R3m γ-InSe with 2% Sn_In (Sn concentration 3.4×10²⁰ cm⁻³), bulk layered crystal, periodic array of neutral dopants, site beside 3 Se and 1 In (in its layer's upper half, along z), at the undoped r2SCAN+rVV10 lattice, site symmetry m, no spin-orbit coupling by LAK on r2SCAN+rVV10 geometries (remark: not checked against measurements; another form is close in energy, and other methods may prefer it) -> total magnetic moment per dopant 1 Bohr magnetons, Sn local moment 0.10 Bohr magnetons, magnetization on the sites adjacent to Sn 0.36 Bohr magnetons
polar orthorhombic ZrO$_{2}$ (space group 29) with cation-site Mg at 6.25% and compensating O vacancies on 3.12% of the O sublattice, in-plane cell vectors of the polar phase's (001) plane scaled by 0% biaxial strain, own orientation of lowest energy, one special quasi-random Zr$_{30}$Mg$_{2}$O$_{62}$ cell by r2SCAN+rVV10 (remark: not checked against measurements; the polar phase is strongly distorted; the best-oriented polar phase is strongly distorted) -> ΔE vs. polar Pca21 film -1.9 meV per formula unit